Simulation summary

revTPSS predicts that molybdenum sulfide (Mo₂S₃) (space group P2₁/m) has a Mo spin moment of 0.00 μB. optB86b-vdW predicts that molybdenum germanide (Mo₅Ge₃) (space group P6₃/mcm) has a Mo spin moment of 0.00 μB.